Calculated properties

V3Te4 (space group C2/m), dilute-limit Ga incorporation by r2SCAN (remark: it replaces V; with a chemical potential of -0.92 eV for the replaced atom) => enthalpy of solution from the pure element 0.03 eV
CuC4ONH7Cl (010) (space group C2/m), top layer 2 H, then Cl, from the bulk band edges by r2SCAN+rVV10 => VBM depth below vacuum 5.57 eV
ordered Hf0.25Ti0.75N (space group Pm-3m), dilute boron replacing nitrogen (BN) by r2SCAN => ΔH_sol at saturation 0.38 eV, volume change 3.1 Å³ per solute atom
CuYSe2 (space group P2/m), nitrogen replacing selenium (NSe), site 2n at 0.26 0.5 0.17 by r2SCAN with HSE06 band edges => ε(0/−) − Ev 0.03 eV, Ec − ε(0/−) 1.58 eV
Al10Mn (111) (space group Fd-3m), top layer 6 Al, then 3 Al by r2SCAN => E_vac − EF 4.09 eV
α-Al2O3 (space group R-3c), complex formed by carbon replacing aluminum and calcium replacing aluminum (CAl–CaAl) by HSE06 (remark: C_Al–Ca_Al(-6) can rearrange into a lower defect; C_Al–Ca_Al(-6) has rearranged away from the named sites; the host may rearrange around C_Al–Ca_Al(-6); C_Al–Ca_Al(-6) may not be converged; shallow levels aren't counted) => q_min (most negative stable charge) -6 e
ZnRb2H4 (space group Pnma), native hydrogen interstitial (H_i) by r2SCAN with HSE06 band edges (remark: further charges may be stable) => ZPL (h⁺ capture at q = -1) 3.15 eV, lattice reorganization energy λ (h⁺ capture, initial q = -1) 1.60 eV, Eem (radiative h⁺ capture, initial charge -1) 1.55 eV, PL FWHM (300 K, hole capture, initial charge -1) 0.73 eV
La2SiO5 (space group C2/c), hydrogen in an interstitial position (H_i), in the growth that favours it most by r2SCAN with HSE06 band edges => ΔHf (EF = E_VBM + Eg/2) 0.66 eV
ZnAg2SiS4 (space group Pc), sulfur monovacancy (VS), site 2a at 0.82 0.34 0.72, in the growth that favours it most by r2SCAN with HSE06 band edges (remark: further charges may be stable) => formation energy E_f of the defect with charge +2 for a Fermi level at the top of the valence band 0.11 eV, formation energy E_f of the defect with charge +1 for a Fermi level at the top of the valence band 1.40 eV, formation energy E_f of the defect with charge 0 for a Fermi level at the top of the valence band 1.94 eV
Cu2ZnGaTe4 (space group I-42m), (101) surface, ending in half a plane of Zn over Te by r2SCAN+rVV10 => surface energy σ 0.61 J/m2
InZn2AgS4 (space group I-42m), cobalt replacing zinc (CoZn), in the growth that favours it most by r2SCAN with HSE06 band edges (remark: further charges may be stable) => formation energy E_f of the defect with charge 0 for a Fermi level at the top of the valence band 0.03 eV, formation energy E_f of the defect with charge -1 for a Fermi level at the top of the valence band 2.33 eV
CaYCuTeSe2 (space group Cmcm), Cu vacancy, in the growth that favours it most by r2SCAN+rVV10 with HSE06 band edges => ΔHf (EF = E_VBM + Eg/2) 0.21 eV
AlMg2AgS4 (001) (space group I-42m), top layer half a layer of Mg, then 2 S by r2SCAN => surface energy σ 0.91 J/m2
CmSI (space group R-3m) by HSE06 => calculated electronic band gap of a single layer 3.67 eV
GaCs9O4 (110) (space group I4/mcm), top layer half a layer of Cs, then Cs by r2SCAN+rVV10 => displacement of surface cesium atoms away from the middle of the slab 0.03 Å
SnAgYS3 (space group Pnma), yttrium monovacancy (VY) by r2SCAN with HSE06 band edges (remark: further charges may be stable) => ε(+/−) − Ev 0.28 eV, Ec − ε(+/−) 1.53 eV, ε(−/3−) − Ev 0.42 eV, Ec − ε(−/3−) 1.39 eV
MgY2Si2 (110) (space group P4/mbm), top layer half a layer of Mg, then Y by r2SCAN => isotropic surface stress f (tensile positive) 1.0 N/m
Ag3(NO3)2(N3) (space group Cmc21), (010) surface, ending in 2 O over Ag, from the bulk band edges by r2SCAN => electron affinity 3.51 eV
zinc-blende GaAs, complex formed by copper replacing gallium and silicon replacing gallium (CuGa–SiGa) by HSE06 => ε(0/−) − Ev 0.27 eV, Ec − ε(0/−) 1.08 eV
BaCaMgAsP (space group Cmc21), self-trapped electron by r2SCAN+rVV10 (remark: no self-trapped carrier was found) => stabilisation energy of the self-trapped state 0.00 eV
AlZn2AgSe4 (space group I-42m), indium replacing zinc (InZn) by DD-RSH-CAM (remark: further charges may be stable) => ε(+/0) − Ev 2.69 eV, Ec − ε(+/0) 0.14 eV, ε(0/−) − Ev 2.81 eV, Ec − ε(0/−) 0.03 eV
2H-WS2, ruthenium replacing tungsten (RuW) by r2SCAN+rVV10 with HSE06 band edges => ε(+/0) − Ev 0.48 eV, Ec − ε(+/0) 1.09 eV, ε(0/−) − Ev 1.36 eV, Ec − ε(0/−) 0.22 eV
W2CrTe2Se4 (100) (space group Pc), top layer Te, then Cr by r2SCAN+rVV10 => E_vac − EF 4.70 eV
FeCuSb (space group P4/nmm), neutral Cu vacancy, Cu-rich by r2SCAN => E_form 0.27 eV
Dy2CoGe2 (space group C2/m), (20-1) surface, ending in Dy over DyGe by r2SCAN (remark: 4f moments left out) => sphere-integrated magnetic moment of the topmost cobalt atoms 1.35 μB
YP5 (space group P21/m), (10-1) surface, ending in P over YP2, from the bulk band edges by r2SCAN => VBM depth below vacuum 5.01 eV
Bi2(SO4)3 (space group R-3), (01-12) surface, ending in O over O, O, O and 2 S by r2SCAN => displacement of surface oxygen atoms away from the middle of the slab -0.34 Å
SnAg2TeS2 (space group Imm2), aluminum replacing tin (AlSn) by r2SCAN+rVV10 with HSE06 band edges => ε(0/−) − Ev 0.04 eV, Ec − ε(0/−) 0.90 eV
SnAg2Sr2 (31-1) (space group C2/c), top layer Ag, then Ag and Sr by r2SCAN => surface energy σ 0.65 J/m2
C49 HfSi2, dilute boron replacing silicon (BSi) by r2SCAN => ΔH_sol at saturation 0.80 eV, volume change -8.2 Å³ per solute atom
huntite-type YGa3B4O12 (10-11) (space group R32), top layer O, then O and B and, on the other side, top layer 2 O, then Ga by r2SCAN => γ_avg 0.89 J/m2, offset of occupied surface levels above the VB edge 0.88 eV, unoccupied surface-state depth (Ec − Ess) 0.69 eV, average isotropic surface stress (positive = tensile) 3.1 N/m
ordered Mg0.8Zn0.2Se (space group R3m), native magnesium interstitial (Mg_i), in the growth that favours it most by r2SCAN+rVV10 with HSE06 band edges (remark: further charges may be stable) => ΔHf (EF = E_VBM + Eg/2) 1.24 eV